Computed values

Q: What does PBEsol give for Al2N7Sc5 (R-3m, No. 166) (+1% (0001) biaxial strain)?
A: The calculated energy band gap is 0.2 eV.

Q: What does PBEsol give for CaYSi2 (Amm2) (remark: without LO-TO splitting)?
A: The ω_max(Γ) is 368 cm^-1.